Task: estimate the SOGGA result for Li2PdSr in Cmcm.
Answer: heat of formation -0.2 eV per atom

Q: What does DFT-r2SCAN give for AlAs3Ga2 in Cmc2_1 (ordered Cmc21 structure with 56% unlike-atom pairs)?
A: The heat of formation is -0.5 eV per atom.

Task: estimate the DFT (LDA) result for C10H10O4Te2 in P-1 (remark: doubtful: it includes the strain energy of another functional's geometry).
Answer: heat of formation -0.3 eV per atom

Q: What does SCAN give for AcLi2NaP2 in P-3m1?
A: The heat of formation is -1.1 eV per atom.

Task: estimate the r2SCAN+D3(BJ) result for C4H5N3O5 in P-1.
Answer: heat of formation -0.5 eV per atom

Q: What does DFT-r2SCAN give for AuBa4Cu2 in P1 (P1-type ordering)?
A: The heat of formation is -0.2 eV per atom.

Task: estimate the DFT-PBEsol result for Cs3InF6 in Fm-3m.
Answer: heat of formation -2.7 eV per atom

Q: What does LAK give for CuMoO4 in P4/nbm (remark: doubtful: it includes the strain energy of another functional's geometry)?
A: The heat of formation is -1.6 eV per atom.
Measurements on CuMoO4 (P-1) find a formation enthalpy of -225 kcal/mol (298 K).

Q: What does DFT-PBEsol give for Zr2Zn3Ga in Fmmm?
A: The heat of formation is -0.4 eV per atom.

Q: What does DFT-r2SCAN give for Cu5PO4Te in P4/nmm?
A: The heat of formation is -0.9 eV per atom.

Task: estimate the DFT-PBEsol result for AgCu2PS4 in I-42m.
Answer: heat of formation -0.3 eV per atom

Q: What does AM05 give for AuCu2InSn4 in P-3m1 (remark: doubtful: it includes the strain energy of another functional's geometry)?
A: The heat of formation is 0.0 eV per atom.